SrCa3Zn in Cm by DFT (r2SCAN) -> lattice parameter a 13.59 Å, lattice parameter b 4.213 Å, unit cell dimension c 14.61 Å, volumetric mass density 2.356 g/cm3, mean NN distance 3.222 Å, conventional unit cell angle β 113.0 degrees
Rb3KNa2Bi2 in P3m1, Te substituting for Bi (site 1 of 2), 1 in 8 by DFT (r2SCAN) -> lattice parameter a 5.815 Å, unit cell dimension c 11.75 Å, average of the 3 shortest interatomic distances from the doping site 3.461 Å, relative change in mean atomic volume 0.882 %